r²SCAN predicts that IrPtZn4Si2 (space group P-6m2) has an electrons per atom (filled shells, Ir 5d) of 8.4, a band centre from the Fermi level (filled shells, Ir 5d) of -4.02 eV, an electrons per atom (filled shells, Pt 5d) of 9.1, a band centre from the Fermi level (filled shells, Pt 5d) of -5.24 eV, an electrons per atom (filled shells, Zn 3d) of 10 and a band centre from the Fermi level (filled shells, Zn 3d) of -8.10 eV.